Relaxed structures from a DFT study of interstitial Zn at the Al core of the 90° Shockley partial in AlAs (F-43m)

They can include metastable forms and reference structures, such as a clean host or a free molecule. Learned potentials proposed many of the starting structures, and made any amorphous part.

The defect in the dipole's cell (Al288As288Zn, charge +1, net moment 1 μB), relaxed in r2SCAN:
577
Lattice="19.6482 -19.728 0.0167 22.0094 19.728 -0.0284 0 0 16.0645" pbc="T T T"
As 20.417 -16.855 0.013
As 15.675 -13.565 0.018
As 22.619 -13.558 0.008
Al 17.996 -12.738 0.016
As 10.99 -10.276 0.025
As 17.974 -10.272 0.01
Al 20.294 -9.45 0.007
As 20.338 -6.987 0.005
Al 22.657 -6.158 0
Al 29.516 -6.242 0.016
Al 8.607 -6.143 0.014
As 29.556 -3.797 0.001
As 36.249 -3.764 0.017
As 8.513 -3.678 0.011
Al 3.8 -2.874 0.006
Al 18.225 -2.872 -0.002
As 3.409 -0.428 0.041
Al 1.075 0.416 0.005
Al 7.897 0.412 -0.002
As 35.467 2.821 0.018
As 21.204 2.879 -0.009
Al 23.539 3.714 -0.012
Al 37.781 3.696 -0.001
Al 16.707 3.771 0.002
As 30.655 6.107 0.033
As 16.754 6.205 0.007
As 23.64 6.172 -0.004
Al 19.056 7.011 0
Al 25.973 6.983 0.001
Al 32.993 6.956 0.012
As 12.153 9.415 -0.01
As 26.001 9.448 0
As 19.063 9.459 0.005
Al 14.454 10.227 0.024
Al 21.366 10.284 -0.003
Al 28.329 10.268 0.011
As 21.318 12.741 -0.005
As 28.298 12.738 -0.005
Al 16.704 13.517 0.006
Al 23.624 13.561 -0.01
As 23.505 16.02 -0.02
Al 18.862 16.841 -0.011
Al 30.649 3.618 0.084
As 14.421 12.668 0.065
Al 31.848 -3.01 0.173
Al 14.148 0.62 0.202
As 32.245 -0.641 0.536
Al 11.8 0.563 1.192
As 12.263 -3.585 1.859
As 34.754 -0.52 1.937
Al 24.389 0.425 1.927
As 10.938 2.926 1.927
As 16.97 -16.851 2.026
Al 19.273 -16.018 2.025
As 19.167 -13.559 2.021
As 26.049 -13.504 1.991
Al 14.474 -12.773 2.027
Al 21.472 -12.733 2.016
As 14.475 -10.285 2.017
As 21.445 -10.275 2.013
As 28.336 -10.272 1.995
Al 16.81 -9.455 2.02
Al 30.654 -9.515 2.007
Al 9.829 -9.416 2.035
Al 23.748 -9.443 2.011
As 30.646 -7.088 2.008
As 16.857 -6.982 2.022
As 23.781 -6.99 2.008
As 9.842 -6.916 2.019
Al 19.196 -6.163 2.015
Al 26.092 -6.186 2.003
Al 12.194 -6.084 1.954
As 5.021 -3.677 2.026
As 19.336 -3.698 2.017
As 26.185 -3.728 1.996
Al 21.679 -2.858 2
Al 28.492 -2.937 2.001
Al 35.143 -2.921 2.04
Al 7.342 -2.82 2.045
Al 14.721 -2.842 1.985
As 28.806 -0.479 1.951
As 22.033 -0.409 1.983
Al 4.564 0.435 2.018
Al 17.599 0.415 2.029
Al 39.324 0.421 1.988
As 4.198 2.88 1.998
As 17.78 2.874 2.007
As 24.703 2.876 1.986
Al 34.21 3.556 2.035
Al 20.089 3.714 2.005
Al 27.074 3.672 1.993
Al 6.441 3.789 1.952
Al 13.274 3.775 2.005
As 27.146 6.144 2.004
As 34.151 6.066 2.011
As 13.279 6.207 2.009
As 20.182 6.17 2.007
Al 29.494 6.95 2.045
Al 8.698 7.025 1.953
Al 15.6 6.986 2.014
Al 22.495 7.002 2.005
As 15.604 9.427 2.027
As 29.516 9.441 2.02
As 22.522 9.463 2.006
Al 17.903 10.26 2.012
Al 24.84 10.286 2.006
As 17.859 12.711 2.013
As 24.807 12.752 2.001
Al 20.15 13.551 2.004
Al 27.126 13.581 2.002
As 20.032 16.007 1.993
Al 22.317 16.847 1.987
As 22.002 19.303 1.99
Al 32.931 -6.265 2.106
As 6.943 -0.362 2.107
As 15.323 -0.44 2.058
As 31.775 2.758 2.132
As 32.892 -3.833 2.206
Al 31.077 0.374 2.379
Zn 9.992 0.89 3.1
As 11.934 -0.485 3.732
Al 11.18 -2.863 3.942
Al 27.691 0.412 3.903
Al 35.87 0.401 3.905
As 20.432 -16.852 4.032
Al 22.72 -16.012 4.032
As 15.683 -13.563 4.03
As 22.621 -13.56 4.026
Al 18.003 -12.738 4.028
Al 24.91 -12.723 4.019
As 10.992 -10.283 4.037
As 17.98 -10.276 4.024
As 24.88 -10.278 4.017
Al 20.299 -9.453 4.021
Al 27.184 -9.487 4.007
Al 13.316 -9.416 4.017
As 27.186 -7.052 4.01
As 20.342 -6.993 4.018
As 13.34 -6.919 3.995
Al 29.502 -6.332 4.013
Al 22.657 -6.159 4.014
Al 15.701 -6.136 4.027
Al 8.681 -6.041 4.031
As 29.497 -3.918 3.99
As 36.285 -3.76 4.04
As 15.812 -3.663 4.037
As 22.785 -3.702 4.009
As 8.703 -3.507 4.027
Al 3.789 -2.874 4.026
Al 18.201 -2.856 4.022
Al 25.104 -2.879 4.002
As 3.455 -0.417 4.02
As 25.391 -0.424 3.98
As 38.228 -0.42 3.995
Al 1.122 0.424 4.01
Al 14.222 0.43 4.035
Al 20.939 0.426 4.023
As 28.218 2.835 4.026
As 35.476 2.849 4.029
As 14.349 2.88 3.995
As 21.218 2.88 4.01
As 7.504 3.109 4.024
Al 16.662 3.708 4.012
Al 23.551 3.712 3.998
Al 37.796 3.701 4.003
Al 9.816 3.861 3.991
As 16.726 6.158 4.019
As 23.653 6.176 4.007
As 9.852 6.276 3.971
Al 32.994 6.947 4.019
Al 12.165 7.032 4.014
Al 19.035 6.985 4.013
Al 25.985 6.997 4.008
As 19.053 9.438 4.016
As 12.153 9.459 4.014
As 26.023 9.472 4.01
Al 14.467 10.228 4.04
Al 21.358 10.274 4.014
Al 28.355 10.309 4.019
As 21.315 12.732 4.011
As 28.356 12.802 4.007
Al 16.721 13.52 4.029
Al 23.62 13.558 4.007
As 23.499 16.017 3.998
Al 18.889 16.853 4.004
As 18.596 -0.413 4.082
Al 30.637 3.604 4.128
As 30.652 6.095 4.074
As 14.446 12.659 4.071
Al 31.717 -3.039 4.218
Al 7.814 0.704 4.18
As 31.214 -0.621 4.74
Al 10.606 0.591 5.578
As 28.905 -0.618 5.76
As 34.862 -0.469 5.935
As 10.968 2.973 5.949
As 16.967 -16.849 6.045
Al 19.276 -16.019 6.044
As 19.166 -13.56 6.04
Al 14.512 -12.729 6.036
Al 21.472 -12.736 6.038
As 14.491 -10.255 6.023
As 21.442 -10.278 6.032
As 28.339 -10.259 6.021
Al 30.652 -9.491 6.042
Al 9.829 -9.419 6.042
Al 16.825 -9.445 6.03
Al 23.746 -9.448 6.025
As 30.646 -7.058 6.043
As 16.869 -6.98 6.023
As 23.775 -6.997 6.024
As 9.84 -6.919 6.039
Al 19.204 -6.163 6.025
Al 26.087 -6.208 6.02
Al 12.192 -6.093 6.028
As 26.166 -3.759 6.014
As 5.017 -3.692 6.026
As 19.342 -3.704 6.021
As 12.261 -3.595 6.032
Al 28.48 -3.033 5.987
Al 21.681 -2.864 6.019
Al 35.14 -2.932 6.032
Al 7.337 -2.838 6.027
As 22.036 -0.417 6.027
Al 4.506 0.434 6.047
Al 24.351 0.443 6.001
Al 39.363 0.428 5.988
As 4.2 2.886 6.032
As 17.757 2.869 6.025
As 24.684 2.89 6.015
Al 13.287 3.749 6.008
Al 20.077 3.703 6.015
Al 27.041 3.704 6.008
Al 34.292 3.689 6.05
As 13.292 6.189 6.007
As 20.176 6.164 6.02
As 27.135 6.169 6.024
As 34.198 6.157 6.03
Al 8.704 7.035 6.003
Al 15.603 6.985 6.031
Al 22.492 6.994 6.015
As 15.609 9.427 6.044
As 22.521 9.456 6.02
As 29.511 9.457 6.033
Al 17.911 10.249 6.026
Al 24.84 10.278 6.018
As 17.876 12.696 6.025
As 24.805 12.744 6.014
Al 20.161 13.553 6.022
Al 27.124 13.57 6.012
As 20.049 16.011 6.012
Al 22.334 16.853 6.012
As 22.055 19.314 6.006
As 26.049 -13.481 6.053
Al 32.949 -6.284 6.095
Al 14.682 -2.81 6.063
As 6.826 -0.4 6.095
Al 17.41 0.423 6.076
Al 6.437 3.815 6.079
Al 29.481 6.974 6.055
As 32.917 -3.847 6.162
As 15.014 -0.358 6.193
As 31.957 2.824 6.154
Al 32.629 0.441 6.434
As 10.19 -0.444 7.742
Al 10.848 -2.845 7.949
As 25.559 -0.417 7.94
Al 27.944 0.418 7.881
Al 35.97 0.391 7.914
As 15.678 -13.557 8.05
As 22.628 -13.554 8.047
Al 18.002 -12.734 8.049
As 17.977 -10.269 8.043
As 24.893 -10.233 8.039
Al 13.324 -9.44 8.036
Al 20.298 -9.448 8.041
Al 27.206 -9.444 8.031
As 13.369 -6.963 8.015
As 20.341 -6.986 8.038
As 27.231 -6.995 8.032
Al 15.719 -6.158 8.034
Al 22.66 -6.156 8.033
Al 29.543 -6.213 8.046
As 36.28 -3.792 8.028
As 15.856 -3.697 8.03
As 22.795 -3.694 8.027
As 29.61 -3.75 8.034
Al 18.219 -2.872 8.032
Al 25.121 -2.862 8.013
As 18.592 -0.429 8.03
As 38.281 -0.434 7.999
Al 20.911 0.43 8.014
As 7.616 2.911 8.026
As 21.202 2.881 8.028
As 28.249 2.859 7.991
As 14.411 3.015 8.03
Al 23.535 3.718 8.021
Al 37.799 3.706 8.031
Al 9.87 3.791 7.996
Al 16.701 3.769 8.034
As 9.856 6.223 7.991
As 16.758 6.206 8.038
As 23.638 6.176 8.029
Al 12.165 6.998 8.02
Al 19.058 7.013 8.032
Al 25.97 6.987 8.033
Al 32.991 6.964 8.037
As 12.157 9.429 8.02
As 19.068 9.461 8.038
As 26 9.452 8.032
Al 21.371 10.286 8.031
Al 28.328 10.271 8.041
As 21.327 12.743 8.031
As 28.298 12.741 8.028
Al 16.723 13.492 8.03
Al 23.634 13.566 8.027
As 23.522 16.026 8.02
Al 18.887 16.83 8.02
As 20.433 -16.853 8.055
Al 22.719 -16.013 8.061
Al 24.906 -12.675 8.052
As 10.989 -10.271 8.057
Al 8.609 -6.146 8.052
As 8.519 -3.681 8.054
Al 3.82 -2.868 8.052
As 3.491 -0.414 8.094
Al 1.141 0.423 8.06
Al 7.919 0.455 8.1
As 35.479 2.829 8.052
Al 30.647 3.626 8.108
As 30.654 6.112 8.062
Al 14.462 10.227 8.055
As 14.432 12.668 8.092
Al 31.93 -3.019 8.23
Al 13.997 0.617 8.287
As 32.487 -0.612 8.732
Al 11.677 0.613 9.408
As 34.768 -0.614 9.804
As 12.266 -3.588 9.9
As 28.834 -0.475 9.94
As 26.061 -13.514 10.033
As 21.448 -10.273 10.046
As 28.337 -10.274 10.032
Al 30.653 -9.519 10.041
Al 23.751 -9.438 10.049
As 30.643 -7.091 10.04
As 23.787 -6.984 10.041
Al 19.195 -6.162 10.046
Al 26.099 -6.182 10.036
Al 12.192 -6.079 9.991
As 19.334 -3.698 10.048
As 26.196 -3.722 10.023
Al 21.675 -2.857 10.03
Al 28.505 -2.934 10.03
Al 14.711 -2.822 10.018
As 22.032 -0.408 10.013
Al 24.385 0.43 9.957
Al 39.326 0.429 10.021
As 4.222 2.873 10.042
As 10.974 2.928 9.968
As 17.773 2.875 10.04
As 24.7 2.879 10.018
Al 20.08 3.714 10.04
Al 27.071 3.676 10.025
Al 6.472 3.773 10.021
Al 13.239 3.808 10.013
As 27.144 6.148 10.036
As 34.148 6.079 10.039
As 13.3 6.236 10.041
As 20.18 6.171 10.042
Al 8.709 7.02 10.002
Al 15.611 6.998 10.047
Al 22.493 7.002 10.04
As 29.515 9.445 10.05
As 22.523 9.463 10.041
Al 17.91 10.263 10.048
Al 24.841 10.286 10.041
As 24.811 12.752 10.038
Al 20.156 13.551 10.039
Al 27.131 13.584 10.041
As 20.038 16.008 10.032
Al 22.324 16.848 10.025
As 22.007 19.305 10.018
As 16.976 -16.846 10.06
Al 19.282 -16.014 10.061
As 19.169 -13.557 10.054
Al 14.474 -12.768 10.058
Al 21.475 -12.731 10.053
As 14.474 -10.283 10.051
Al 16.81 -9.453 10.052
Al 9.828 -9.411 10.069
As 16.857 -6.981 10.053
As 9.842 -6.914 10.057
Al 32.936 -6.309 10.143
As 5.034 -3.677 10.066
Al 35.15 -3.044 10.053
Al 7.354 -2.805 10.097
As 15.283 -0.425 10.092
Al 4.646 0.43 10.096
Al 17.559 0.416 10.062
Al 34.198 3.578 10.055
Al 29.49 6.957 10.074
As 15.614 9.436 10.06
As 17.865 12.714 10.052
As 7.028 -0.349 10.211
As 31.764 2.781 10.164
As 32.892 -3.878 10.267
Al 31.072 0.404 10.443
As 11.807 -0.4 11.711
Al 27.714 0.406 11.917
Al 27.185 -9.496 12.045
As 27.183 -7.059 12.044
As 20.341 -6.994 12.049
As 13.339 -6.917 12.03
Al 29.499 -6.343 12.049
Al 22.655 -6.158 12.045
As 29.487 -3.927 12.021
As 22.785 -3.7 12.036
Al 25.105 -2.877 12.026
Al 11.196 -2.774 11.963
As 3.44 -0.425 12.044
As 25.406 -0.423 11.998
As 38.113 -0.426 11.966
Al 1.113 0.421 12.041
Al 35.726 0.406 11.963
As 14.329 2.867 12.002
As 21.214 2.879 12.042
As 35.448 2.853 12.047
As 7.565 3.012 12.04
Al 16.631 3.697 12.039
Al 23.549 3.711 12.032
Al 37.785 3.694 12.03
Al 9.86 3.791 11.993
As 9.86 6.229 11.999
As 23.653 6.175 12.041
Al 12.157 7.022 12.041
Al 19.03 6.982 12.048
Al 25.985 6.995 12.043
As 12.15 9.451 12.048
As 26.024 9.469 12.044
Al 21.355 10.272 12.049
As 21.311 12.73 12.048
As 28.361 12.8 12.042
Al 23.617 13.554 12.042
As 23.494 16.013 12.035
Al 18.869 16.849 12.03
As 20.434 -16.853 12.066
Al 22.726 -16.019 12.064
As 15.672 -13.57 12.061
As 22.623 -13.564 12.059
Al 17.995 -12.742 12.059
Al 24.915 -12.732 12.054
As 10.991 -10.28 12.069
As 17.976 -10.279 12.055
As 24.88 -10.285 12.052
Al 20.295 -9.454 12.052
Al 13.315 -9.412 12.051
Al 15.699 -6.132 12.058
Al 8.682 -6.023 12.068
As 36.268 -3.763 12.095
As 15.808 -3.662 12.065
As 8.715 -3.5 12.071
Al 3.785 -2.879 12.061
Al 18.195 -2.855 12.053
As 18.598 -0.413 12.1
Al 14.103 0.399 12.056
Al 20.939 0.426 12.051
As 28.218 2.834 12.053
As 30.647 6.11 12.103
As 16.725 6.152 12.052
Al 32.991 6.952 12.054
As 19.051 9.437 12.054
Al 14.466 10.213 12.074
Al 28.355 10.31 12.053
As 14.445 12.642 12.114
Al 16.715 13.511 12.068
Al 30.626 3.626 12.164
Al 31.703 -3.051 12.264
Al 8.04 0.614 12.3
As 31.181 -0.631 12.733
Al 10.367 0.602 13.396
As 28.892 -0.631 13.789
As 26.15 -3.764 14.041
As 19.344 -3.704 14.049
Al 28.463 -3.049 14.021
Al 21.683 -2.863 14.048
As 34.788 -0.462 14.009
Al 24.368 0.438 14.029
Al 39.273 0.415 13.996
As 10.983 2.926 13.978
As 24.687 2.886 14.046
Al 13.265 3.738 14.008
Al 20.071 3.701 14.047
Al 27.045 3.696 14.044
As 13.293 6.181 14.035
Al 8.71 7.002 14.017
Al 22.49 6.99 14.049
As 24.798 12.733 14.047
Al 27.116 13.559 14.042
As 20.027 16.017 14.043
Al 22.313 16.854 14.038
As 21.985 19.311 14.006
As 16.947 -16.855 14.069
Al 19.26 -16.026 14.068
As 19.156 -13.566 14.069
As 26.056 -13.521 14.074
Al 14.508 -12.732 14.071
Al 21.464 -12.741 14.064
As 14.49 -10.257 14.055
As 21.436 -10.282 14.062
As 28.336 -10.286 14.054
Al 23.74 -9.453 14.054
Al 30.646 -9.507 14.074
Al 9.83 -9.417 14.077
Al 16.822 -9.446 14.062
As 30.635 -7.075 14.079
As 16.868 -6.981 14.053
As 23.767 -7.002 14.054
As 9.842 -6.918 14.071
Al 32.935 -6.295 14.13
Al 19.203 -6.163 14.056
Al 26.079 -6.214 14.051
Al 12.188 -6.075 14.056
As 5.003 -3.711 14.058
As 12.252 -3.579 14.055
Al 35.1 -2.921 14.086
Al 7.311 -2.827 14.053
Al 14.672 -2.817 14.092
As 6.738 -0.423 14.111
As 22.047 -0.417 14.051
Al 4.463 0.417 14.085
Al 17.422 0.422 14.09
As 4.203 2.875 14.059
As 17.748 2.87 14.052
Al 34.272 3.683 14.091
Al 6.463 3.765 14.056
As 20.174 6.161 14.054
As 27.137 6.162 14.056
As 34.195 6.153 14.062
Al 15.599 6.981 14.059
Al 29.481 6.975 14.094
As 15.607 9.423 14.082
As 22.518 9.451 14.053
As 29.512 9.457 14.067
Al 17.905 10.253 14.062
Al 24.836 10.271 14.051
As 17.864 12.702 14.07
Al 20.149 13.557 14.053
As 32.889 -3.866 14.202
As 15.037 -0.37 14.178
As 31.936 2.838 14.173
Al 32.517 0.438 14.455
As 10.199 -0.423 15.715
Al 27.962 0.404 15.932
Al 9.826 3.76 15.948
As 13.368 -6.96 16.041
Al 25.119 -2.864 16.048
Al 10.835 -2.817 15.967
As 25.566 -0.421 15.975
As 38.238 -0.429 16.033
Al 20.923 0.427 16.041
Al 35.895 0.359 16.05
As 28.253 2.849 16.027
As 7.589 2.877 16.049
As 9.854 6.195 16.028
Al 12.16 6.981 16.04
Al 22.704 -16.016 16.07
Al 24.9 -12.691 16.059
As 24.884 -10.25 16.064
Al 27.195 -9.463 16.055
Al 13.323 -9.439 16.069
As 27.208 -7.019 16.062
Al 15.72 -6.16 16.065
As 15.86 -3.699 16.057
As 22.793 -3.695 16.059
As 18.604 -0.429 16.05
As 14.405 3.028 16.053
